First-principles data

CuAu-ordered GaAlAs₂ (space group No. 115), substitutional Pd on the Ga site, ordered alloy by r2SCAN (remark: this charge state isn't settled) → r_min(Pd–As), charge state q = +1 2.46 Å, palladium displacement from the lattice site in the +1 charge state 0.03 Å, r_min(Pd–As), charge state q = 0 2.45 Å, palladium displacement from the lattice site in the 0 charge state 0.07 Å, r_min(Pd–As), charge state q = -1 2.46 Å, palladium displacement from the lattice site in the -1 charge state 0.05 Å